{"compound": "VS2", "space_group": "P63/mmc", "system": "on the lattice of NbS2", "method": "r2SCAN+D3(BJ)", "magnetic moment [μB/atom]": 0.33}
{"compound": "C3S2", "space_group": "Cmce", "system": "at 2 GPa", "method": "PET-OMAD-S+D3(BJ) (machine-learned potential)", "remark": "doubtful: it relaxed to a cell whose proportions differ from the given one's by over 8%; without LO-TO splitting", "highest zone-center phonon [cm-1]": 2170}
{"compound": "TiZnB", "space_group": "P-3m1", "method": "DFT (LDA)", "density of states within about 0.2 eV of the Fermi level [states/eV per atom]": 0.343}
{"compound": "HgMn3S2Te2", "space_group": "P3m1", "method": "DFT (r2SCAN)", "remark": "not the ground state", "volume [Å³/atom]": 27.7}
{"compound": "NZr3", "space_group": "P6_322", "method": "hybrid DFT (HSE06)", "volume [Å³/atom]": 18.1}
{"compound": "BrCsI3OTa", "space_group": "P1", "method": "rVV10", "bulk modulus [GPa]": 20}
{"compound": "ordered Hg0.5Zn0.5Te", "space_group": "P-4m2", "system": "under biaxial strain of -3% in the (001) plane", "method": "SOGGA11-X", "calculated band gap [eV]": 2.52}
{"compound": "ordered Mg0.5Zn0.5O", "space_group": "P4/mmm", "system": "uniaxial [110] strain of -1.5%", "method": "PET-MAD-S 1.6 (machine-learned potential)", "volume [Å³/atom]": 9.5}